With r2SCAN, we obtain for RhPd2Bi in P4/mmm an absorption of a small sphere in water (400 to 700 nm) of 10 μm²/μm³ and an absorption of a small sphere in water (700 to 1350 nm) of 3.0 μm²/μm³.
Calculations on Zn₄Ag₅ in #139 with r2SCAN yield an absorption of a small sphere in water (400 to 700 nm) of 21 μm²/μm³ and an absorption of a small sphere in water (700 to 1350 nm) of 1.0 μm²/μm³.
With r2SCAN, we obtain for Y4Pd2Zn5 in P2/m an absorption of a small sphere in water (400 to 700 nm) of 25 μm²/μm³ and an absorption of a small sphere in water (700 to 1350 nm) of 5.0 μm²/μm³.
With r2SCAN, we obtain for Sn₆Rh₄Zr in #121 an absorption of a small sphere in water (400 to 700 nm) of 11 μm²/μm³ and an absorption of a small sphere in water (700 to 1350 nm) of 5.7 μm²/μm³.
With r2SCAN+rVV10, we obtain for La₂AsSe in #166 an absorption of a small sphere in water (400 to 700 nm) of 8.9 μm²/μm³ and an absorption of a small sphere in water (700 to 1350 nm) of 22 μm²/μm³.
With r2SCAN, we obtain for Al₄PtCo₃ in #123 an absorption of a small sphere in water (400 to 700 nm) of 17 μm²/μm³ and an absorption of a small sphere in water (700 to 1350 nm) of 7.4 μm²/μm³.
Calculations on PdMoNb₁₄ in #123 with r2SCAN yield an absorption of a small sphere in water (400 to 700 nm) of 12 μm²/μm³ and an absorption of a small sphere in water (700 to 1350 nm) of 3.1 μm²/μm³.
With r2SCAN, we obtain for Ag₂Mg₁₅La₂ in #166 an absorption of a small sphere in water (400 to 700 nm) of 15 μm²/μm³ and an absorption of a small sphere in water (700 to 1350 nm) of 3.9 μm²/μm³.
Calculations on InCu₂BaSe₄ in #121 with r2SCAN+rVV10 yield an absorption of a small sphere in water (400 to 700 nm) of 8.5 μm²/μm³ and an absorption of a small sphere in water (700 to 1350 nm) of 2.6 μm²/μm³.
With r2SCAN, we obtain for Ni₄YB in #191 an absorption of a small sphere in water (400 to 700 nm) of 17 μm²/μm³ and an absorption of a small sphere in water (700 to 1350 nm) of 4.5 μm²/μm³.
With r2SCAN, we obtain for Mg₂YGeN in #123 an absorption of a small sphere in water (400 to 700 nm) of 11 μm²/μm³ and an absorption of a small sphere in water (700 to 1350 nm) of 4.5 μm²/μm³.
With r2SCAN, we obtain for Al₂ZnAg in #10 an absorption of a small sphere in water (400 to 700 nm) of 8.3 μm²/μm³ and an absorption of a small sphere in water (700 to 1350 nm) of 1.8 μm²/μm³.